Compound, Symmetry, measured, Functional, Bulk modulus [GPa]
Cu3Au-type PdAu3, -, -, r2SCAN meta-GGA, 161
Li2VNiS4, "C2/m, No. 12", -, SevenNet-0 (machine-learned potential), 50
SnAl7, "P4/mmm, No. 123", -, PET-OMAD-S (machine-learned potential), 71
PbSi5C6, P3m1, -, GFN1-xTB (tight binding), 184
GeC3O8, "C2, No. 5", -, MACE-MPA-0 (machine-learned potential), 71
L12 NbIr3, -, -, MACE-MPA-0 (machine-learned potential), 375
Ti3Fe6Sn2C, "P-3m1, No. 164", -, PET-OMat-S (machine-learned potential), 161
InGaO3, R3c, -, MACE-MPA-0 (machine-learned potential), 162
Au4SrP2, "R-3m, No. 166", -, MACE-MPA-0 (machine-learned potential), 68
ZrGeN2, "P4/mmm, No. 123", -, MACE-MPA-0 (machine-learned potential), 151
Ta2O4S, C2/m, -, SevenNet-0 (machine-learned potential), 114
ScVC2, R-3m, -, PET-MAD-S 1.6 (machine-learned potential), 225
PbSi3C4, "P3m1, No. 156", -, GFN1-xTB (tight binding), 175
Pt, Fm-3m, bulk modulus = 278.3 GPa (fcc), MEAM (force field), 289
Sr2ZrTiO6, "P4/mmm, No. 123", -, MACE-MPA-0 (machine-learned potential), 161
Ni, -, bulk modulus = 180 GPa (fcc), AM05, 227